When the reaction H2* + I* → HI* + H* on Al-terminated θ-CuAl2(001) is calculated with rev-vdW-DF2 (remark: this method missed its lab check; only an estimate, as no saddle converged), the reaction barrier referenced to the separately adsorbed reactants is 1.36 eV.
When the reaction CHCHO* + O* → CHCO* + OH* on the Rh(211) surface is calculated with optB88-vdW//rev-vdW-DF2 (remark: the same calculation in rev-vdW-DF2 missed its lab check), the reaction barrier referenced to the separately adsorbed reactants is 1.54 eV.
When the reaction CH3C(O)CHC(CH2)O* + O* → CH2C(O)CHC(CH2)O* + OH* on the Mo(321) surface is calculated with rev-vdW-DF2 (remark: this method missed its lab check), the reaction barrier referenced to the separately adsorbed reactants is 1.44 eV.
When C6H6* + O* → cyclo[CCHCHCHCHCH]* + OH* on the Ru(10-11) surface is calculated with r2SCAN+rVV10//rev-vdW-DF2 (remark: the same calculation in rev-vdW-DF2 missed its lab check), the reaction barrier referenced to the separately adsorbed reactants is 1.58 eV.